First-principles data

Compound	Space group	Case	Functional	Remark	Result
CsRbPdS2	Imm2	(100) face, film thickness 11.0 Å	r2SCAN meta-GGA	-	E_vac − E_VBM 2.48 eV
YScAs2O8	I-4m2	point defect V_As^0 (site 2 of 2), 36-atom supercell, elemental reference states	r2SCAN+rVV10	-	formation energy 9.23 eV
MnGa6	Cmcm	point defect Li_Ga (site 2 of 3), substitution level 1/24	r2SCAN meta-GGA	doubtful	density of states within about 0.4 eV of the Fermi energy 0.350 states/eV per atom; near-E_F spin polarization 0.79 %; total spin moment per cell 0.416 μ_B; largest local spin magnetic moment μ_spin 3.066 μ_B
AuNi5Se8	F-43m	neutral Ni vacancy (4-fold site), 28-atom cell	HSE06 hybrid DFT	-	density of states within about 0.4 eV of the Fermi energy 0.416 states/eV per atom
Y2CuAl3	P3m1	(11-20) face, film thickness 6.6 Å	r2SCAN+D3(BJ)-ATM	-	density of states within about 0.2 eV of the Fermi energy 0.688 states/eV per atom
Co2Ni3Cu2	I4mm	(100) surface, 4.9 Å film	PBEsol+DMFT	-	largest screened d-shell local moment in the paramagnetic phase 1.561 μ_B; largest equal-time local magnetic moment of any d shell 1.840 μ_B; effective mass enhancement 3.798
Ca4AlSn3	I4/mcm	(101) face, film thickness 13.3 Å	HSE06 hybrid DFT	-	density of states within about 0.2 eV of the Fermi energy 0.223 states/eV per atom
BaPt2Zn2	I4/mmm	point defect H_i^0, 25-atom supercell, elemental reference states	DFT (PBEsol)	-	formation energy -0.25 eV
Ba2CuZn	R3m	-	MACE-MPA-0 (machine-learned potential)	-	C44 4.25 GPa; ν (Hill average) 0.265; polycrystalline longitudinal elastic wave velocity v_l 2.249 km s⁻¹; shear sound speed (polycrystalline) 1.271 km s⁻¹; Θ_D (elastic) 124.6 K
Pd3Tl2S2	R-3m	-	HSE06 hybrid DFT	-	mean atomic volume 20.2 Å3/atom
CdZn4S5	Imm2	-	r2SCAN+D4	-	mean atomic volume 20.4 Å3/atom
ordered Mg0.5Zn0.5O	P2/m	-	r2SCAN meta-GGA	-	lattice parameter along the a axis 5.186 Å; lattice constant b 2.999 Å; lattice parameter c 9.935 Å
ordered In0.25Al0.75As	P-4m2	point defect In_As^0 (site 2 of 5), 32-atom supercell, elemental reference states	HSE06 hybrid DFT	doubtful: it includes the strain energy of another functional's geometry	formation energy 3.02 eV
YMn2Si2	I4/mmm	point defect Ga_Si, doped with 5.56% gallium	DFT (PBEsol)	-	lattice parameter along the a axis 3.848 Å; lattice parameter c 10.27 Å; average bond length at the dopant site (5 nearest neighbors) 2.423 Å; per-atom volume change ΔV/V_0 0.597 %
Sr2Pd4As3	I-4m2	point defect In_Pd (3-fold site), substitution level 1/20	HSE03	-	density of states within about 0.4 eV of the Fermi energy 0.278 states/eV per atom
Sr2SnSbP	Cm	-	LAK	-	electron effective mass 0.41 mₑ